the gas-phase dissociative electron attachment e⁻ + AsH(NMe2) → As(NMe2) + H⁻
functional: CCSD(T)//ωB97X-D3(BJ)
remark: not checked against measurements; a ground state's spin is unsure
thermochemical threshold at 0 K: 2.19 eV

gas-phase dissociative ionization e⁻ + SiCp → Si + Cp⁺ + 2 e⁻
functional: PBE0-D3(BJ)//ωB97X-D3(BJ)
remark: not checked against measurements
thermochemical threshold at 0 K: 11.40 eV

ionizing electron–Ir(CO)(PH3) collision producing Ir(CO) + PH3⁺ + 2e in the gas phase
functional: PBE0-D3(BJ)//ωB97X-D3(BJ)
remark: not checked against measurements
thermochemical threshold at 0 K: 11.58 eV

ionizing collision of an electron with a free CaS molecule yielding Ca + S⁺ + 2e
functional: B2GP-PLYP-D3(BJ)//ωB97X-D3(BJ)
remark: not checked against measurements
thermochemical threshold at 0 K: 13.46 eV